[r²SCAN] LaRuPdSi2 (I-4m2): Pd–Si nearest-neighbor distance = 2.43 angstrom, Ru–Si nearest-neighbor distance = 2.43 angstrom, La–Si nearest-neighbor distance = 3.22 angstrom
[r²SCAN] Zr3TaC4 (Cmmm): DOS at E_F = 0.19 per eV per atom
[HSE] calcium ferrate(IV) (R-3c): calculated spin-resolved band gap (one channel) = 2.39 eV
[r²SCAN] CaLaPt10 (Pmmm): unscreened free-carrier plasma energy ħω_p = 4.98 eV, minimum Drude plasma frequency over polarization directions = 4.37 eV, localized surface plasmon resonance quality factor −ε_1/ε_2 at 633 nm = 0.41, opaque-surface solar absorptance α_sol = 33 %, visible transmittance T_vis at a film thickness of 10 nm = 21 %, hyperbolic bandwidth = 0.00 eV
[r2SCAN+rVV10 shifted to the HSE06 gap] K2LiZnBr5 (Cmc21): long-wavelength limit of the optical refractive index n_∞ = 1.75, electronic dielectric constant = 3.08, optical constant n at 589 nm = 1.79, birefringence in the long-wavelength limit = 0.012, optical birefringence at 589 nm = 0.013, V_d = 34
[r2SCAN+U] TmMnO3 (Pnma): avg. Bader charge (Tm) = 2.21 e, avg. Bader charge (Mn) = 1.80 e, avg. Bader charge (O) = -1.34 e
[r2SCAN+rVV10 shifted to the HSE06 gap] K3Y3PaS8 (R-3m): refractive index perpendicular to the c axis at 589 nm = 2.33, refractive index at 589 nm for light polarized along c = 2.04
[r2SCAN+U] Ca2MnGeO6 (P21/c): net spin moment = 0.30 μ_B/atom